DFT results

| formula | space group | system | method | N(E) within ~0.2 eV of E_F [states/eV per atom] |
|---|---|---|---|---|
| LaRhPdSi2 | #119 | (100) face, 6.2 Å film | AM05 | 0.673 |
| Ti2WCu | #123 | (110) face, 6.7 Å film | PBEsol | 1.084 |